Simulation summary

VW3Si8 in Immm, orthorhombic by rev-vdW-DF2 → density of states within about 0.4 eV of the Fermi energy 0.251 states/eV per atom
TaMoSe2Te2 in P3m1, trigonal by rev-vdW-DF2 → density of states within about 0.4 eV of the Fermi energy 0.430 states/eV per atom
ZrReSi in P31m, trigonal, neutral interstitial hydrogen (H_{i}), 27-atom supercell by DFT-PBEsol → density of states within about 0.4 eV of the Fermi energy 0.198 states/eV per atom
TiIrO4 in Cmmm, neutral O vacancy (next to 2 Ir and 1 Ti), 24-atom cell by r²SCAN+rVV10 → density of states within about 0.4 eV of the Fermi energy 0.408 states/eV per atom
Ta2TiMoS8 in Pmm2, neutral Mo-on-Ta antisite (site 2 of 2), 24-atom cell by r²SCAN+rVV10 → density of states within about 0.4 eV of the Fermi energy 0.543 states/eV per atom
TaW3S8 in Pmm2, orthorhombic by PBE+D3(BJ) → density of states within about 0.4 eV of the Fermi energy 0.217 states/eV per atom
Cd4Mg2S3Se3 in P-3m1, trigonal, silver substituting for cadmium (Ag_{Cd}) (next to 3 S and 3 Se), doped with 25% silver by WC (remark: doubtful) → density of states within about 0.4 eV of the Fermi energy 0.312 states/eV per atom
Fe3Co3PdPt2Ni3 in Pm, monoclinic by WC → density of states within about 0.4 eV of the Fermi energy 1.067 states/eV per atom, degree of spin polarisation around EF -41.56 %, largest atomic spin magnetic moment 2.740 Bohr magnetons
Sn2S2SeTe in P3m1, trigonal, arsenic substituting for sulfur (As_{S}) (site 1 of 2), doped with 25% arsenic by revPBE+D3(BJ) → density of states within about 0.4 eV of the Fermi energy 0.421 states/eV per atom
GaAlNAs in Pmm2, C substituting for N, 25% C by PBE+D3(BJ) → density of states within about 0.4 eV of the Fermi energy 0.177 states/eV per atom
cubic BaNbO3 by DFT-PBEsol (remark: doubtful) → density of states within about 0.4 eV of the Fermi energy 0.266 states/eV per atom
Ge7C in P3m1 by DFT-PBEsol (remark: doubtful) → density of states within about 0.4 eV of the Fermi energy 0.132 states/eV per atom